[RPBE//r2SCAN+rVV10] fluorinated m-ZrO2(-111) with 18.0 F/nm², ligand transfer F* + NbCl5 → Cl* + NbFCl4, which hands Cl to a top Zr atom (originally bonded to 5 F and 3 O), 1.33 nm² surface cell (remark: r2SCAN+rVV10 missed its lab check on barriers; a higher saddle may lie on the way; other bonds change too; the product has a lower form; the starting site has a lower form; the surface is metastable, as it has a lower form): overall energy barrier, desorption included (largest energy rise from any state to any later state) = 1.27 eV
[TASK] interstitial O near the a-Al2O3/a-SiO2 interface, in amorphous SiO2, 0.7 Å from interface 2, coordinated by 1 Al and 1 Si in charge state +1 and by 1 Al and 1 Si in charge state -2 (remark: one site in one model; one charge is only metastable; the defect moves or rebonds away from this site; the same calculation in HSE06 missed its lab check): E_t − E_v (+1/0), a-Al2O3 = -1.31 eV
[optB88-vdW//rev-vdW-DF2] the reaction Al(N(CH3)2)3* → Al(N(CH3)2)2* + N(CH3)2* on Al/Cu-terminated η2-CuAl(001) (axes b < c < a) (remark: the same calculation in rev-vdW-DF2 missed its lab check): reaction barrier measured from the adsorbed reactant = 0.91 eV, transition-state energy relative to the gas-phase reactant = -2.24 eV
[r²SCAN] amorphous Ga-Zn oxide (Ga:Zn = 1:1), O atom (bonded to 1 Ga and 3 Zn at 1.90 to 2.03 Å), defect-free, quenched sample 3 (remark: such values missed their lab check; a learned potential made the glass): electric quadrupole coupling constant C_Q of the O-17 nucleus = 2.98 MHz, η_Q = 0.32
[r²SCAN] B-segregated Ir(111)/wz-AlN(000-1) coincidence interface, N-terminated, solute coverage 1 atom per 0.77 nm², 4:3 coincidence cell, 30° rotation, AlN strained 1% and 1% (remark: this method missed its lab check; an idealized interface, with no sites tried inside the AlN; the fracture surfaces are metastable): Rice-Wang embrittlement energy per solute atom, signed negative for embrittlers and positive for cohesion enhancers, solute ending up on the Ir fracture surface = -0.74 eV, Δ(2γ_int), solute on the Ir fracture surface = -0.15 J m-2
[r2SCAN+rVV10] Ru/o-Hf0.5Zr0.5O2/Ru stack in short circuit ((111)-oriented Pca2_1 film, (0001)-oriented metal), 6 cation planes thick, ordered alloy, hcp Ru strained to fit the film, abrupt single-domain model, polarization counted from cubic fluorite, with Sn in place of all the outermost cations at its top interface, polarized away from the top interface, planes counted from the interface that the polarization points away from (remark: not checked against measurements; the film became distorted at an interface): layer-projected DOS at the Fermi energy, cation layer 1 = 0.033 per eV per cation, layer-projected DOS at the Fermi energy, cation layer 2 = 0.0019 per eV per cation, layer-projected DOS at the Fermi energy, cation layer 3 = 0.00011 per eV per cation, layer-projected DOS at the Fermi energy, cation layer 4 = 0.00027 per eV per cation, layer-projected DOS at the Fermi energy, cation layer 5 = 0.0051 per eV per cation, layer-projected DOS at the Fermi energy, cation layer 6 = 0.11 per eV per cation
[LC-ωPBE-D3(BJ)/SMD//B3LYP-D4] Ti–O bond cleavage in TiF3-OTi(OH)3 (a cluster model of TiO2) by HF2⁻ in aqueous solution, 3 additional explicit water molecules, 1 M etchant, pathway in which the metal first binds the incoming group (remark: this method missed its lab check; includes the metal's uptake of water; the metal may hold too few waters; forms with a further bridge, which can be much lower, were left out): Gibbs free energy of the reactant complex relative to the separated reactants at 25 °C = -32.6 kJ/mol, Gibbs free energy of the first transition state (Ti-F bond formation and H transfer) relative to the separated reactants at 25 °C = -8.8 kJ/mol, Gibbs free energy at 25 °C of intermediate Int1 (after the metal binds a new ligand other than water, before bond cleavage) referenced to the infinitely separated reactants = -57.9 kJ/mol, ΔG(separated reactants → TS2) for Ti–F bond formation with transfer of H at 25 °C = -21.9 kJ/mol, G_rel of intermediate 2 after coordination of a new non-water ligand to the metal and before bond cleavage (25 °C, reference: separated reactants) = -82.6 kJ/mol
[RPBE] niobium disilicide (NbSi2) (P6222, #180), C40-type structure, tensile axis [10-10], uniaxial stress state (remark: the same calculation in r2SCAN missed its lab check): ideal tensile strength σ_ideal at the first Cauchy stress maximum = 23.5 GPa
[RPBE//r2SCAN+rVV10] initially bare TiN(100), after adsorbing 8.4 I per nm², reaction I(g) → I(surface), 0.71 nm² cell (remark: not checked against measurements): mean ΔE_rxn from zero up to this coverage = -1.57 eV
[r2SCAN+rVV10] 2×1-reconstructed Ge(001), otherwise H-terminated, reaction Si3H8(g) → SiH(SiH3)2* + H* (dissociative adsorption; SiH(SiH3)2 goes to the Ge atom and H to the Sn atom) at the two atoms of one dimer (bare Ge and bare Sn), 2.56 nm² surface cell (remark: this method missed its lab check on barriers; a lower path may exist): transition-state energy relative to the adsorbed state = 0.77 eV, transition-state energy relative to the separated reactants = 0.16 eV, reverse activation barrier E_a(rev) = 1.83 eV, max(E_j − E_i) over all states i and later states j of the reaction path = 0.77 eV
[r2SCAN+rVV10] O-Hf2 dangling bond near the amorphous-HfO2/monolayer-MoS2 heterointerface, z = 1.4 Å into amorphous HfO2, with z = 0 at interface 2 (remark: one site in one model; shallow levels aren't counted): most stable charge state for E_F at the valence band maximum of monolayer MoS2 = 0.00 e, equilibrium charge state (E_F at the 1L-MoS2 CBM) = -1 e
[r2SCAN+rVV10] yttrium-doped HfO2 in the polar Pca2_1 phase, Y on 6.25% of cation sites with compensating V_O on 1.56% of O sites, uniform switching with polar-spacer interchange, (111) film, ε_biax = 0%, one quasirandom Hf30Y2O63 cell: volume per cation site at the transition state = 33.37 Å^3, computed electronic band gap (at the transition state) = 4.27 eV
[r2SCAN ΔSCF on r2SCAN+rVV10 geometries] clean GaN(10-10), Al atom (bonded to 3 Cl, and to 2 N and Ga of the surface) of intact adsorbed AlCl3, coverage 1.01 × 10¹⁴ cm⁻² (remark: not checked against measurements; at best metastable, as a reacted form is lower): Al 2p3/2 chemical shift referenced to the aluminum atom bonded to 3 Cl in the free AlCl3 molecule = -2.54 eV, Al 2p3/2 binding-energy shift excluding final-state relaxation, relative to Al coordinated to 3 Cl in gaseous AlCl3 = -0.66 eV, final-state relaxation contribution to the Al 2p3/2 chemical shift from aluminum bonded to 3 chlorine atoms in the free AlCl3 molecule = -1.88 eV
[rev-vdW-DF2] subsurface interstitial N under the Si/Ti-terminated TiSi(210) surface, axes b < c < a, the most weakly bound atom of an adsorbed layer of 5.1 N atoms/nm² (5 per cell), with the others left on the surface, most stable site 2.15 to 4.3 Å deep: maximum host-atom displacement induced by all N atoms in the cell = 0.36 Å, substrate deformation energy per supercell caused by all its N atoms = 1.87 eV
[r2SCAN+rVV10] β-Si3N4(0001) with NH2 and NH coverages of 6.0 and 6.0 nm⁻², loss peak (mostly the antisymmetric N-H stretch of weakly hydrogen-bonded NH2 bonded to Si) in the infrared difference spectrum (after less before, reacting groups only, field normal to the surface, 20 cm-1 line width) of the step N-H* + Ru(EtCp)(dmpd) → N-Ru(EtCp)* + Hdmpd (dmpd = 2,4-dimethylpentadienyl), cell area 1.5 nm² (remark: not checked against measurements; the product may have lower forms): loss of infrared intensity per cell, expressed as that of a single line of equal height = 7.7 km/mol
[r2SCAN+rVV10//rev-vdW-DF2] CH3CHC adsorbed on Ti5Si3(0001) exposing both Si and Ti atoms (remark: the same calculation in rev-vdW-DF2 missed its lab check; run without spin, with rev-vdW-DF2's change with spin added; the program warned about an electronic state): formation energy w.r.t. CH4(g) + H2(g) = 1.96 eV